Calculated properties

[optB88-vdW//r2SCAN+rVV10] clean tungsten (110) surface, reaction Ru(EtCp)2 → Ru(EtCp)* + EtCp* (Ru(EtCp)2 = bis(ethylcyclopentadienyl)ruthenium) at a full inhibitor layer of butanethiol (bound by BuSH → C4H9S* + ½ H2; 6.1 per nm²), slab cell with a surface area of 1.48 nm² (remark: not checked against measurements; from a constrained structure, not a true saddle; the inhibitors move aside, over an unknown barrier): energy of the transition state with respect to the separated reactants = 10.34 eV, reaction barrier from the adsorbed state = 10.95 eV, ΔETS = ETS(with inhibitor) − ETS(without inhibitor), best site on each surface = 13.10 eV
[optB88-vdW//r2SCAN+rVV10] Mo(110)-(2×1)-O (0.5 ML, threefold hollow sites), reaction Ru(EtCp)2 → C14H17Ru* + H* (by C-H scission, on the surface's metal atoms; Ru(EtCp)2 = bis(ethylcyclopentadienyl)ruthenium) at a full inhibitor layer of butanethiol (bound by BuSH → C4H9S* + ½ H2; 5.0 per nm²), less one molecule per cell,, slab cell with a surface area of 1.82 nm² (remark: not checked against measurements; an unconfirmed saddle; the reference layer relaxed to a lower form): energy of the transition state with respect to the separated reactants = 1.43 eV, reaction barrier from the adsorbed state = 2.27 eV, ΔETS = ETS(with inhibitor) − ETS(without inhibitor), best site on each surface = 1.81 eV
[rev-vdW-DF2//r2SCAN+rVV10] a-HfO₂ with an OH site density of 6.7 sites/nm², reaction O-H* + HfCl4 → O-HfCl3* + HCl at a full inhibitor layer of FC6H4NH2 (bound by FC6H4NH2 + OH* → C6H5NF* + H2O; 3.3 per nm²), slab cell with a surface area of 1.19 nm² (remark: not checked against measurements; from a constrained structure, not a true saddle; one patch of a glass that a learned potential made; the top may be a constrained point on the way into the layer): energy of the transition state with respect to the separated reactants = -0.27 eV, ΔETS = ETS(with inhibitor) − ETS(without inhibitor), best site on each surface = 1.05 eV
[r2SCAN+rVV10] clean TiN(100), reaction [C8H17O3P]H* + Ru(EtCp)2 → [C8H17O3P]Ru(EtCp)* + EtCpH (Ru(EtCp)2 = bis(ethylcyclopentadienyl)ruthenium) at a full inhibitor layer of octylphosphonic acid (bound by OctPO3H2 → PC8H18O3* + ½ H2; 5.0 per nm²), slab cell with a surface area of 1.78 nm² (remark: not checked against measurements; from a constrained structure, not a true saddle): energy of the transition state with respect to the separated reactants = 7.71 eV
[optB88-vdW//r2SCAN+rVV10] methylated a-SiO₂ representing SiOCH, with surface densities of 2.8 nm⁻² for Si-CH₃ and 1.4 nm⁻² for OH, reaction O-H* + Si(OH)(OtBu)3 → O-Si(OH)(OtBu)2* + tBuOH (Si(OH)(OtBu)3 = tris(tert-butoxy)(hydroxy)silane) at a full inhibitor layer of (dimethylamino)trimethylsilane (bound by SiMe3(NMe2) + H* → SiC3H9* + C2H7N; 0.7 per nm²), slab cell with a surface area of 1.45 nm² (remark: not checked against measurements; one patch of a glass that a learned potential made; the slab may have a lower form): energy of the transition state with respect to the separated reactants = 0.75 eV, reaction barrier from the adsorbed state = 2.02 eV, ΔETS = ETS(with inhibitor) − ETS(without inhibitor), best site on each surface = 0.99 eV, ΔE_rxn (separated reactants → adsorbed products) = -0.65 eV, reaction energy including product desorption, relative to the separated reactants = -0.18 eV
[optB88-vdW//r2SCAN+rVV10] hydroxylated rutile SnO₂(110), with 4.7 terminal OH and 4.7 bridging OH per nm², reaction O-H* + Ru(tmm)(CO)3 → O-Ru(CO)3(tmm·H)* (Ru(tmm)(CO)3 = tricarbonyl(trimethylenemethane)ruthenium) at a full inhibitor layer of (dimethylamino)trimethylsilane (bound by SiMe3(NMe2) + H* → SiC3H9* + C2H7N; 2.3 per nm²), less one molecule per cell,, slab cell with a surface area of 1.29 nm² (remark: not checked against measurements; sensitive to the slab's thickness): energy of the transition state with respect to the separated reactants = 0.47 eV, reaction barrier from the adsorbed state = 1.35 eV, ΔETS = ETS(with inhibitor) − ETS(without inhibitor), best site on each surface = -0.05 eV, ΔE_rxn (separated reactants → adsorbed products) = -0.80 eV
[rev-vdW-DF2//r2SCAN+rVV10] w-CoO(0001) with a bridging OH density of 5.7 × 10¹⁴ cm⁻² (Co native oxide model), reaction MoO2Cl2 → MoO2Cl* + Cl* at a full inhibitor layer of butylphosphonic acid (bound by BuPO3H2 → PC4H10O3* + H*; 2.8 per nm²), slab cell with a surface area of 1.40 nm² (remark: not checked against measurements; this method nearly closes the oxide's gap): energy of the transition state with respect to the separated reactants = 0.19 eV, reaction barrier from the adsorbed state = 1.09 eV, ΔETS = ETS(with inhibitor) − ETS(without inhibitor), best site on each surface = 2.26 eV, ΔE_rxn (separated reactants → adsorbed products) = -0.70 eV
[optB88-vdW//r2SCAN+rVV10] bare Ru(0001), reaction [C4H9S]* + Hf(MeCp)2Me2 → Me* + [C4H9S]Hf(MeCp)2Me (Hf(MeCp)2Me2 = dimethylbis(methylcyclopentadienyl)hafnium) at a full inhibitor layer of butanethiol (bound by BuSH → C4H9S* + ½ H2; 5.7 per nm²), less one molecule per cell,, 1.57 nm² cell (remark: not checked against measurements; from a constrained structure, not a true saddle): energy of the transition state with respect to the separated reactants = 3.82 eV, reaction barrier from the adsorbed state = 4.77 eV